DFT results

* AgCu2Al4 (space group I4mm): DFT (r2SCAN) density of states within about 0.2 eV of the Fermi energy 0.313 states/eV per atom
* Pb2O3 (space group P21/c), (001) surface, 3.6 Å film: DFT-PBEsol VBM depth below vacuum 5.55 eV
* Gd2B3C2 (space group Cmmm): DFT (r2SCAN) density of states within about 0.2 eV of the Fermi energy 0.261 states/eV per atom, electron spin polarization in an energy window around E_F 5.10 %, largest on-site spin moment 7.047 μB
* CdHg2S2Se (space group C2), neutral V_S, 24-atom supercell, elemental reference states: PET-MAD-S 1.6+D3(BJ) (machine-learned potential) ΔE_f 1.71 eV
* HfMo3S4Te2Se2 (space group Cm): DFT-PBEsol atomic volume 21.3 Å³/atom
* TiTaW2 (space group F-43m), (110) slab, 6.7 Å thick film: MACE-MPA-0 (machine-learned potential) surface energy γ 2.52 J m-2
* indium(III) phosphide, B_In, 1/16 substitution: hybrid DFT (HSE06) calculated widest DOS gap near the Fermi level E_F 1.404 eV, calculated energy gap between occupied and unoccupied states 1.404 eV [experiment: undoped InP (F-43m): band gap 1.35 eV (300 K)]
* cinnabar-type cadmium telluride, Hg_Cd, 1/12 substitution: DFT (r2SCAN) substitution energy E_sub 0.74 eV
* Mo4SSe3Te4 (space group P1), neutral S_Mo (next to 2 S, 2 Se and 2 Te), cell size N_atoms = 24: vdW-DF3-opt1 calculated energy gap between occupied and unoccupied states 0.000 eV
* FrLiHgSe2 (space group I-4m2), Cl_Se, 1/10 substitution: DFT-PBEsol substitution energy E_sub -0.21 eV
* Pt2CuAl (space group P4/mmm), Ge_Cu, 1/8 substitution: DFT (LDA) density of states within about 0.4 eV of the Fermi energy 0.235 states/eV per atom
* KAg2VO4 (space group I-42m), (100) slab, 5.8 Å thick film: r2SCAN+D3(BJ)-ATM surface energy γ 0.53 J m-2
* Ir4Co (space group I4/m): PBEsol+DMFT maximum long-time d-shell magnetic moment in the paramagnetic phase 0.591 μB, maximum instantaneous local moment of a d shell 1.599 μB, quasiparticle mass enhancement 1/Z 1.345
* BaInVF6 (space group P3m1): DFT (r2SCAN) largest on-site spin moment 1.635 μB
* tetragonal dichromium boride, (100) slab, 10.2 Å thick film: DFT (r2SCAN) (remark: doubtful) electron work function 3.79 eV [experiment: Cr2B (Fddd): work function 2.46 eV (extrapolated to 0 K from linear high-temperature dependence)]
* ZrNiSi2 (space group Cmcm): DFT-PBEsol lowest zone-center optical phonon frequency (negative if imaginary) 117.8 1/cm
* InGa2AlP4 (space group P1): WC calculated widest DOS gap near the Fermi level E_F 1.122 eV, calculated energy gap between occupied and unoccupied states 1.122 eV
* CoNiCu4 (space group P3m1), (11-20) surface, 5.0 Å film: AM05 (remark: doubtful: it includes the strain energy of another functional's geometry) surface energy γ 2.59 J m-2
* RuIn2 (space group P4/mmm), neutral Ru vacancy, 24-atom cell: DFT (r2SCAN) average outward relaxation of the first-neighbor shell around the defect -0.024 Å, greatest distance moved by any host atom 0.058 Å
* Ba2ScO4 (space group I4/mmm), (100) surface, 6.2 Å film: DFT-PBEsol density of states within about 0.2 eV of the Fermi energy 1.074 states/eV per atom
* Ti8Al2C3N3 (space group P3m1), Nb_Ti (site 4 of 8), 4.17% Nb substitution: hybrid DFT (HSE06) density of states within about 0.4 eV of the Fermi energy 0.311 states/eV per atom
* V4Mo5 (space group I4/mmm): optB86b-vdW (remark: doubtful: it includes the strain energy of another functional's geometry) E_f -0.12 eV per atom
* Fe5Ir (space group Cmmm), (100) slab, 6.1 Å thick film: HISS density of states within about 0.2 eV of the Fermi energy 0.214 states/eV per atom, electron spin polarization in an energy window around E_F 14.32 %, largest on-site spin moment 3.353 μB
* RbCdInI4Br2 (space group C2): hybrid DFT (HSE06) (remark: doubtful) hole effective mass (harmonic mean over directions) 2.548 m_0